Compound & Space group & Case & Functional & Remark & Compressive σ_ideal (Cauchy stress, first peak) [GPa] & Compressive ε_eng at σ_peak [%] \\
\hline
BAs & F-43m & in compression along [110], other stresses relaxed & RPBE & not checked against measurements & 71.6 & 18 \\